1. Sn2GeSiO8 [C2], -0.5% biaxial strain in the (001) plane: DFT (PBEsol) longest distance from Si to its first shell of neighbours 1.640 Å, strain normal to the (001) plane 0.205 %
2. orthorhombic Hf3O8Si [Immm], [010] axis strained uniaxially by +0.8%: DFT (PBEsol) longest distance from Si to its first shell of neighbours 1.910 Å, mean transverse strain -0.092 %
3. rhombohedral CoNi3Si8 [R-3m], [1-100], [11-20] shear strain component = +1.12%: DFT (PBE) (remark: doubtful: the result may have an error that comes from the set-up or the analysis) longest distance from Si to its first shell of neighbours 2.700 Å
4. monoclinic ordered Hf0.125Ti0.875Si [Cm], [010] axis strained uniaxially by -2.4%: DFT (r2SCAN) longest distance from Si to its first shell of neighbours 2.832 Å, mean transverse strain 0.732 %
5. orthorhombic GeSi2 [Imm2], pressure: 2 GPa: DFT (PBEsol) longest distance from Si to its first shell of neighbours 2.390 Å, change in volume -2.193 %
6. orthorhombic Ge2NbSi2Ti3 [Pmmm], [010] axis strained uniaxially by +0.75%: DFT (PBEsol) longest distance from Si to its first shell of neighbours 2.937 Å, mean transverse strain -0.162 %
7. orthorhombic ordered Ge0.5Si0.5O2 [Cmmm], [100] axis strained uniaxially by +1%: DFT (PBEsol) longest distance from Si to its first shell of neighbours 1.820 Å, mean transverse strain -0.121 %
8. orthorhombic ordered WGe0.5Si1.5 [Cmmm], pressure: 2.5 GPa: DFT (PBEsol) longest distance from Si to its first shell of neighbours 2.665 Å, change in volume -1.096 %
9. Co4Ni4Si3Ge [Pm], -1% uniaxial strain along [010]: DFT (PBE) longest distance from Si to its first shell of neighbours 2.790 Å, mean transverse strain 0.387 %
10. orthorhombic CO4Si [Cmmm], pressure: 1 GPa: PBE+D3(BJ) longest distance from Si to its first shell of neighbours 1.669 Å, change in volume -1.479 %
11. orthorhombic ordered Ge0.3Si0.7 [Imm2]: DFT (PBEsol) longest distance from Si to its first shell of neighbours 2.395 Å
12. orthorhombic As2MgO8Si [Amm2]: DFT (r2SCAN) longest distance from Si to its first shell of neighbours 1.869 Å